First-principles data

HSE06 hybrid DFT predicts that a (1 0 1)-oriented Sr3Al2N4 surface in Pnna, No. 52 (outermost layer Sr, subsurface Sr and N, from the bulk band edges) has a CBM depth below vacuum of -0.55 eV.
r2SCAN with HSE06 band edges gives V_{N} in Mg2GeSiN4 in Pmn21, No. 31 (site 2a at 0 0.64 0.65) (remark: further charges may be stable) a zero-phonon line for hole capture in charge state 0 of 2.87 eV, a relaxation energy E_rel (hole capture, initial charge 0) of 0.78 eV, a mean phonon energy E_ph for capture of a hole by the 0 charge state of 64 meV, a lower limit of the Huang-Rhys parameter for hole capture at q = 0 of 12.1, a classical barrier for nonradiative hole capture in charge state 0 of 1.41 eV and an emission peak energy for radiative hole capture in charge state 0 of 2.09 eV.
HSE06 hybrid DFT gives Sb_{Si}-C_{i} in diamond cubic Si in Fd-3m, No. 227 (remark: shallow levels aren't counted) a highest thermodynamically stable charge state of 2 e and a most negative thermodynamically stable charge state of -1 e.
r2SCAN+rVV10 with HSE06 band edges predicts that Hf_{Sc} in ScI3 in R-3, No. 148 (remark: further charges may be stable) has an emission linewidth at 300 K for hole capture by the 0 charge state of 0.38 eV.
r2SCAN+rVV10 predicts that a (10-10)-oriented wurtzite CdTe surface in P63mc, No. 186 (outermost layer CdTe, subsurface CdTe, from the bulk band edges) has a CBM depth below vacuum of 4.32 eV. When CdTe (cubic, F-43m) is measured, the electron affinity is 4.28 eV.
HSE06 hybrid DFT gives N_{O}-Zr_{Al} in corundum (Al2O3) (remark: N_O–Zr_Al(+4) may not be converged; the host may rearrange around N_O–Zr_Al(+4)) a pair binding energy ((N_{O}–Zr_{Al})•••• formed from N_{O}••• + Zr_{Al}•, isolated defects minus complex) of -0.41 eV.
r2SCAN with HSE06 band edges gives Mg_{Al} in AgHg2AlS4 in I-42m, No. 121 (in the growth that favours it most) a formation energy with the Fermi level at midgap of 0.68 eV.
r2SCAN meta-GGA gives the (100) surface of Al12Si in Im-3 (ending in 4 Al over Al4Si) a work function Φ of 4.11 eV.
r2SCAN+U+rVV10 gives Li2NiCl5 in Cmcm, No. 63 a V/N of 20.4 Å³ per atom.
r2SCAN meta-GGA gives a (11-20)-oriented NaN3 surface in R-3m, No. 166 (outermost layer NaN3, subsurface NaN3) a specific surface energy of 0.25 J/m2.
r2SCAN+rVV10 with HSE06 band edges gives Si vacancy in ZnSiSb2 in I-42d (in the growth that favours it most) (remark: further charges may be stable) a defect formation energy at the valence band maximum (q = +1) of 1.91 eV, a defect formation energy at the valence band maximum (q = 0) of 1.66 eV, a defect formation energy at the valence band maximum (q = -2) of 2.75 eV, a defect formation energy at the valence band maximum (q = -3) of 3.28 eV and a defect formation energy at the valence band maximum (q = -4) of 4.47 eV.
HSE06 hybrid DFT predicts that a (1 1 0)-oriented NaGe2VO6 surface in C2/c, No. 15 (outermost layer O, subsurface VO, from the bulk band edges) has a CBM depth below vacuum of 3.35 eV.
r2SCAN meta-GGA predicts that the Fe_N + N_Fe antisite pair in alpha″-Fe8N (charge: 0) (remark: ends as another defect, in which an exchanged atom lies far from the site that it was given) has an antisite pair formation energy (nearby sites) of 7.64 eV.
r2SCAN with HSE06 band edges gives V_{In} in Ca3InP3 in Pnma, No. 62 (in the growth that favours it most) (remark: further charges may be stable) a formation energy with the Fermi level at midgap of 1.96 eV.
r2SCAN with HSE06 band edges predicts that Hf_{Zr} in orthorhombic-I ZrO2 (remark: further charges may be stable; Its formation energy is below zero at every Fermi level, so either the crystal takes up this defect in bulk, or a competing phase that would limit it isn't listed) has a (+2/0) transition level above the valence band of 0.67 eV and a (+2/0) transition level below the conduction band of 4.71 eV.
HSE06 hybrid DFT gives Ga_{Hf}-Ta_{Hf} in HfZrO4 in Pc, No. 7 (an ordered alloy) (remark: some electrons of Ga_Hf–Ta_Hf(-5) may be the host's own; Ga_Hf–Ta_Hf(-5) may not be converged; the host may rearrange around Ga_Hf–Ta_Hf(-5); shallow levels aren't counted) a most negative thermodynamically stable charge state of -5 e.
r2SCAN meta-GGA gives the (01-12) surface of SrGeF6 in R-3 (ending in F over 2 F, from the bulk band edges) an ionization energy of 9.83 eV.
r2SCAN+rVV10 gives NaGeP in R3m, No. 160 a V/N of 21.4 Å³ per atom.
r2SCAN with HSE06 band edges predicts that N_{S} in La3ONS2 in C2/m, No. 12 (site 4i at 0.21 0 0.16) (remark: further charges may be stable) has a (0/-1) acceptor level above the valence band of 0.94 eV and a (0/-1) acceptor level below the conduction band of 1.99 eV.
r2SCAN meta-GGA predicts that the (103) surface of Ca3Pd2Ag in P4/mmm (ending in Ca3Pd2Ag over Ca3Pd2Ag) has a half the trace of the surface stress tensor (tensile positive) of 0.7 N/m.
r2SCAN meta-GGA gives a (0 0 1)-oriented IrVO5 surface in C2/c, No. 15 (outermost layer half a plane of Ir, subsurface O) a specific surface energy of 1.08 J/m2.
r2SCAN meta-GGA predicts that V_{Sr}× in Sr3GaN3 in P63/m, No. 176 (Sr-rich) has a change in net magnetisation of 0.0 Bohr magnetons.
HSE06 hybrid DFT predicts that P_{Si} in zinc-blende SiC has a defect magnetic moment μ in the q = +1 state of 0 Bohr magnetons.
r2SCAN meta-GGA gives N_{O}-Nb_{Hf} in m-HfO2 a relative energy of the most stable configuration found at 3.84 Å separation (q = 0, closest pair set to zero) of 0.49 eV, a relative energy of the most stable configuration found at 4.02 Å separation (q = 0, closest pair set to zero) of 0.50 eV, a relative energy of the most stable configuration found at 4.24 Å separation (q = 0, closest pair set to zero) of 0.52 eV, a relative energy of the most stable configuration found at 4.36 Å separation (q = 0, closest pair set to zero) of 0.53 eV, a relative energy of the most stable configuration found at 4.45 Å separation (q = 0, closest pair set to zero) of 0.49 eV and a relative energy of the most stable configuration found at 4.49 Å separation (q = 0, closest pair set to zero) of 0.42 eV.
r2SCAN meta-GGA predicts that a substitutionally disordered alloy of Y1.5La0.5O3 in Ia-3, No. 206 has a mixing energy of 19.9 meV atom⁻¹, an interaction parameter of mixing Ω_mix of 0.265 eV per shared site, a crystal density of 5.29 g/cm^3 and a relative volume deviation from Vegard's law of 0.0 %.
r2SCAN meta-GGA predicts that a (10-11)-oriented La3SnO6 surface in R-3, No. 148 (outermost layer O, subsurface La, from the bulk band edges) has a CBM depth below vacuum of 0.94 eV.
r2SCAN with HSE06 band edges gives B vacancy in NaLiB2N2H10 in P-1 (site 2i at 0.36 0.69 0.7, in equilibrium with the phases into which the crystal would decompose) a formation energy with the Fermi level at midgap of -0.09 eV.
r2SCAN with HSE06 band edges gives Mo_{Er} in ErMoO4Cl in C2/m, No. 12 (remark: 4f levels left out) a (+3/+2) triple donor level above the valence band of 0.58 eV, a (+3/+2) triple donor level below the conduction band of 3.17 eV, a (+2/+1) double donor level above the valence band of 1.20 eV, a (+2/+1) double donor level below the conduction band of 2.56 eV, a (+1/0) donor level above the valence band of 1.78 eV and a (+1/0) donor level below the conduction band of 1.97 eV.
r2SCAN meta-GGA gives a (0 0 1)-oriented Ca4Nb2O9 surface in P21/c, No. 14 (outermost layer half a plane of O, subsurface CaO, from the bulk band edges) a CBM depth below vacuum of 2.99 eV.
HSE06 hybrid DFT predicts that a (10-11)-oriented Zn2GeO4 surface in R-3, No. 148 (outermost layer O, subsurface Zn, Ge, O, Zn (out of ZnO) and 2 O, from the bulk band edges) has a CBM depth below vacuum of 4.60 eV.
DD-RSH-CAM gives Be_{i} in Be5Te3Se2 in I-4m2, No. 119 (remark: further charges may be stable) a (+2/+1) double donor level above the valence band of 1.53 eV, a (+2/+1) double donor level below the conduction band of 1.42 eV, a (+1/0) donor level above the valence band of 2.23 eV and a (+1/0) donor level below the conduction band of 0.72 eV.
r2SCAN with HSE06 band edges predicts that O_{i} in Zn2SiO4-III in Pnma, No. 62 has an unpaired electron count at charge +1 of 1, an unpaired electron count at charge 0 of 0.00, an unpaired electron count at charge -1 of 1 and an unpaired electron count at charge -2 of 0.00.